formula & space group & method & result \\
\hline
orthorhombic MoZnSr$_2$N$_4$ & Pmmn & DFT (r2SCAN) & band gap E$_g$ neglecting spin-orbit coupling (r2SCAN) 1.71 eV \\
CsPuO2(CO3) & P63/mmc & r2SCAN+U & mean Bader basin volume V$_{Bader}$ of Cs 35.2 Å³; mean Bader basin volume V$_{Bader}$ of Pu 15.5 Å³; mean Bader basin volume V$_{Bader}$ of C 3.5 Å³; mean Bader basin volume V$_{Bader}$ of O 16.1 Å³ \\
A-site-ordered perovskite Cr$_4$Mn$_3$LaO$_{12}$ & - & r2SCAN+U & n(La 5d) per atom summed over filled states 1.1; occupied La 5d band center relative to the valence band maximum -3.90 eV; n(La 4f) per atom summed over filled states 0.2; occupied La 4f band center relative to the valence band maximum -2.68 eV; n(Mn 3d) per atom summed over filled states 4.9; occupied Mn 3d band center relative to the valence band maximum -3.98 eV \\
orthorhombic BaGeSi & Pmmm & DFT (r2SCAN) & mean ε2 over 800–2500 nm (interband only, no Drude term) 12 \\